DFT results

BaAgPSe₄ in I4̄, tetragonal by r2SCAN meta-GGA (remark: doubtful: it relaxed to a cell whose proportions differ from the given one's by over 8%) → reflectance at 589 nm 23.99 %, refractive index at a wavelength of 589 nm 2.894, optical constant k at λ = 589 nm 0.257, refractive index at a wavelength of 193 nm 1.862, optical constant k at λ = 193 nm 1.206
Mg2Zr2NiPdIn2 in P-4m2 by r2SCAN meta-GGA → reflectance at 589 nm 44.42 %, refractive index at a wavelength of 589 nm 3.004, optical constant k at λ = 589 nm 2.364, refractive index at a wavelength of 193 nm 1.442, optical constant k at λ = 193 nm 2.312
In₃Ga₅N₇Sb in Pm, monoclinic by DFT (PBEsol) → reflectance at 589 nm 26.32 %, refractive index at a wavelength of 589 nm 2.751, optical constant k at λ = 589 nm 0.930, refractive index at a wavelength of 193 nm 1.868, optical constant k at λ = 193 nm 1.451
Cu₂HgSnSSe₃ in Aem2, orthorhombic by r2SCAN meta-GGA → reflectance at 589 nm 26.89 %, refractive index at a wavelength of 589 nm 2.656, optical constant k at λ = 589 nm 1.080, refractive index at a wavelength of 193 nm 2.011, optical constant k at λ = 193 nm 1.568
Ta₂TiVC₃ in Cm, monoclinic by r2SCAN meta-GGA → reflectance at 589 nm 51.18 %, refractive index at a wavelength of 589 nm 3.672, optical constant k at λ = 589 nm 2.873, refractive index at a wavelength of 193 nm 2.091, optical constant k at λ = 193 nm 2.200
InB₃NP₃ in Pm, monoclinic, at 6 GPa by r2SCAN meta-GGA → reflectance at 589 nm 33.77 %, refractive index at a wavelength of 193 nm 1.658, optical constant k at λ = 193 nm 2.143
Hf₃GeO in Cmcm, orthorhombic, +2.4% uniaxial strain along [100], other dimensions held by r2SCAN meta-GGA → reflectance at 589 nm 50.20 %, refractive index at a wavelength of 589 nm 3.085, optical constant k at λ = 589 nm 2.844, refractive index at a wavelength of 193 nm 1.892, optical constant k at λ = 193 nm 1.881
IrB₂ in Pmmn, orthorhombic, at 5 GPa by r2SCAN meta-GGA → reflectance at 589 nm 54.74 %, refractive index at a wavelength of 589 nm 2.433, optical constant k at λ = 589 nm 3.117, refractive index at a wavelength of 193 nm 2.260, optical constant k at λ = 193 nm 1.659
Sn6S2PoTe3 in C2/m, +0.75% uniaxial strain along [010] by r2SCAN meta-GGA → reflectance at 589 nm 67.10 %, refractive index at a wavelength of 589 nm 4.172, optical constant k at λ = 589 nm 4.897, refractive index at a wavelength of 193 nm 1.234, optical constant k at λ = 193 nm 1.513
MgTi₃C in Pm3̄m, cubic, on the lattice of MgZr3C by MS-PBEl → reflectance at 589 nm 59.74 %, refractive index at a wavelength of 589 nm 2.849, optical constant k at λ = 589 nm 3.672, refractive index at a wavelength of 193 nm 1.204, optical constant k at λ = 193 nm 1.466
Ru₂Si in P6̄2m, hexagonal by TM → reflectance at 589 nm 63.47 %, refractive index at a wavelength of 589 nm 2.793, optical constant k at λ = 589 nm 4.024, refractive index at a wavelength of 193 nm 1.811, optical constant k at λ = 193 nm 1.935
CoNi₇ in Fm3̄m, cubic by DFT (PBEsol) → reflectance at 589 nm 69.09 %, refractive index at a wavelength of 589 nm 2.427, refractive index at a wavelength of 193 nm 1.013, optical constant k at λ = 193 nm 2.136
Zn3Ge in Immm by BEEF-vdW → reflectance at 589 nm 80.14 %, refractive index at a wavelength of 589 nm 2.663, optical constant k at λ = 589 nm 6.340, refractive index at a wavelength of 193 nm 0.313, optical constant k at λ = 193 nm 2.012
CdHg₃MgSe₅ in Imm2, orthorhombic, at 4.5 GPa by B3LYP → reflectance at 589 nm 24.54 %, refractive index at a wavelength of 589 nm 2.881, optical constant k at λ = 193 nm 1.503
Ag3GeS4 in Pmn21, +1% uniaxial strain along [001] by r2SCAN meta-GGA → reflectance at 589 nm 13.11 %, refractive index at a wavelength of 589 nm 2.116, optical constant k at λ = 589 nm 0.178, refractive index at a wavelength of 193 nm 2.264, optical constant k at λ = 193 nm 1.373
Mo3P2 in P4/mbm by SOGGA11 → reflectance at 589 nm 65.70 %, refractive index at a wavelength of 589 nm 2.792, optical constant k at λ = 589 nm 4.264, refractive index at a wavelength of 193 nm 2.129, optical constant k at λ = 193 nm 2.510
AgAl₃ in P6₃/mmc, hexagonal by rSCAN → reflectance at 589 nm 87.65 %, refractive index at a wavelength of 589 nm 1.217, optical constant k at λ = 589 nm 5.874, refractive index at a wavelength of 193 nm 0.450, optical constant k at λ = 193 nm 1.660
Ti₂Si₂WC₅ in P3m1, trigonal by DFT (PBEsol) → reflectance at 589 nm 37.04 %, refractive index at a wavelength of 589 nm 3.596, optical constant k at λ = 589 nm 1.312, refractive index at a wavelength of 193 nm 2.136, optical constant k at λ = 193 nm 2.012
CaMn₂As₂ in P4/nmm, tetragonal by DFT (PBEsol) (remark: not the ground state) → reflectance at 589 nm 40.23 %, refractive index at a wavelength of 589 nm 1.810, refractive index at a wavelength of 193 nm 1.898, optical constant k at λ = 193 nm 2.374
YAu₂SnAl in P4/nmm, tetragonal by MS-B86bl (remark: doubtful) → reflectance at 589 nm 52.05 %, optical constant k at λ = 589 nm 3.009
BaAu₂Al₂ in C2/m, monoclinic, at 0.5 GPa by r2SCAN meta-GGA → reflectance at 589 nm 67.00 %, refractive index at a wavelength of 589 nm 1.612, optical constant k at λ = 589 nm 3.566, refractive index at a wavelength of 193 nm 1.159, optical constant k at λ = 193 nm 1.767
K2NiF4-type Ca₂GeO₄ in I4/mmm, tetragonal, +1.5% biaxial strain in the (100) plane by HSE06+BSE → reflectance at 589 nm 11.56 %, refractive index at a wavelength of 589 nm 2.030
Mg₂TeO₅ in Cmcm, orthorhombic by DFT (PBEsol) → reflectance at 589 nm 10.54 %, optical constant k at λ = 589 nm 0.000, optical constant k at λ = 193 nm 0.197
CrCo2PdN in P4/mmm, +0.8% uniaxial strain along [001] by DFT (PBEsol) → reflectance at 589 nm 60.60 %, refractive index at a wavelength of 589 nm 3.003, optical constant k at λ = 589 nm 3.803, refractive index at a wavelength of 193 nm 1.385, optical constant k at λ = 193 nm 2.173